Formula; System; Functional; Remark; Minimum O–Hf bond length [Å]; O-Hf bond length (max) [Å]; Substrate–adsorbate bond distance d(O–C) [Å]
hydroxyl-covered monoclinic HfO2(-111) with OH densities of 2.3 nm⁻² (terminal) and 2.3 nm⁻² (bridging); "surface O atom (bonded to 2 Hf, and to C of the adsorbate; 0.6 Å below the adsorbate-free surface's top heavy atom) beside intact adsorbed CoCp(CO)2, adsorption density 0.76 nm⁻²"; r²SCAN+rVV10; a bond of the surface opens; 2.16; 2.30; 1.34